Computed values

Formula	Space group	Method	Mixing enthalpy with respect to F4̄3m NaSrAs and F4̄3m NaBaAs [meV/atom]
tetragonal Na₂BaSrAs₂	No. 115	HSE06 hybrid DFT	5.908